DFT results

According to HSE06, cubic Y$_3$Sb$_5$O$_{12}$ in I$\bar{4}$3m has an electronic permittivity of 4.42, a refractive index of 2.10, a birefringence of 0.000, a reflectance below the gap of 0.126 and an electronic polarisability of 39.9 Å³ per formula unit.